| Formula | Space group | System | Method | Remark | Result | experiment |
|---|---|---|---|---|---|---|
| MnFeCoNi2 | Pm | 1 + 1 superlattice | MEAM (force field) | - | bulk modulus B$_0$ 180 GPa | - |
| Pb$_2$ZrRuO$_6$ | R3m | - | DFT (LDA) | doubtful: it includes the strain energy of another functional's geometry | E$_f$ -2.10 eV/atom | - |
| WSSe | - | 2D sheet | vdW-DF | - | theoretical E$_g$ (direct) 1.561 eV | - |
| ZrNbHfCN2 | Pmmn | 2 + 2 superlattice | DFT-PBE | - | theoretical band gap 0.00 eV | - |
| Bi$_2$Te$_3$ | - | 2D sheet, two monolayers in the same orientation, tellurium above tellurium | DFT (LDA) | - | interlayer binding energy of the bilayer 0.112 J m⁻² | - |
| NbMoSe$_2$S$_2$ | Cm | SL with (m, n) = (1, 1) | r2SCAN+D3(BJ) | - | ρ$_{calc}$ 5.796 g/cm³; average nearest-neighbour interatomic distance 2.460 Å; lattice constant a 12.43 Å; cell length b 3.325 Å; lattice parameter c 5.769 Å; interaxial angle β in the conventional cell 98.92 degrees | - |
| HfVO$_4$ | Cmmm | SL with (m, n) = (1, 1) | DFT-r2SCAN | - | E$_f$ -3.21 eV/atom | - |
| TiSiC$_2$ | P6$_3$mc | - | MACE-MPA-0+D3(BJ) (machine-learned potential) | - | E$_f$ -0.07 eV/atom | - |
| HfSTe | - | sheet, two layers, turned 180°, Te over Te | DFT-PBEsol | - | density of states N(E) averaged over approximately E$_F$ ± 0.2 eV 0.240 states/eV per atom | - |
| ZrTaSi2 | Pmn21 | - | DFT-PBEsol | - | E$_f$ -0.75 eV/atom | - |
| AgCuAl | I4mm | - | EAM (force field) | - | elastic constant C$_{11}$ 81.59 GPa; elastic constant C$_{12}$ 103.2 GPa; elastic constant C$_{13}$ 94.02 GPa; elastic constant C$_{33}$ 147.4 GPa; elastic constant C$_{44}$ 37.00 GPa | - |
| RbKCl2 | P4/mmm | 3 + 3 superlattice | PET-OMAD-S (machine-learned potential) | - | Voigt–Reuss–Hill shear modulus 10.65 GPa; E$_{Hill}$ 27.23 GPa; VRH Poisson's ratio 0.278; aggregate compressional wave velocity V$_P$ 3.442 km/s; transverse sound velocity v$_t$ of the polycrystalline aggregate 1.909 km/s; Debye temperature from elastic wave velocities 209.1 K | K0.5Rb0.5Cl (alloy, rock salt, Fm-3m): shear modulus = 8.34 GPa (300 K, Hill average from single-crystal constants, resonance), Poisson's ratio = 0.288 (300 K, Hill average from single-crystal constants, resonance), longitudinal speed of sound = 3.393 km/s (300 K, Hill average from single-crystal constants, resonance), transverse speed of sound = 1.851 km/s (300 K, Hill average from single-crystal constants, resonance), Debye temperature = 191 K (300 K, from elastic constants, Hill average from single-crystal constants, resonance) |
| Ga$_2$AlInN$_2$As$_2$ | P3m1 | SL with (m, n) = (3, 3) | DFT-PBEsol | - | E$_f$ -0.04 eV/atom | - |
| TaNbS$_2$Te$_2$ | P3m1 | - | r2SCAN+D3(BJ) | - | E$_f$ -0.84 eV/atom | - |
| Sb$_3$AlP$_4$ | Pmm2 | - | MACE-MPA-0 (machine-learned potential) | - | Voigt–Reuss–Hill shear modulus 19.31 GPa; E$_{Hill}$ 50.56 GPa; max. Γ phonon freq. (computed cell) 316.3 cm^-1; VRH Poisson's ratio 0.309; aggregate compressional wave velocity V$_P$ 3.861 km/s; transverse sound velocity v$_t$ of the polycrystalline aggregate 2.029 km/s | - |
| HfNbN2 | P-6m2 | - | PET-OMat-S (machine-learned potential) | - | elastic constant C$_{44}$ 121.4 GPa; max. Γ phonon freq. (computed cell) 635.3 cm^-1; VRH Poisson's ratio 0.279; aggregate compressional wave velocity V$_P$ 6.645 km/s; transverse sound velocity v$_t$ of the polycrystalline aggregate 3.680 km/s; Debye temperature from elastic wave velocities 544.6 K | - |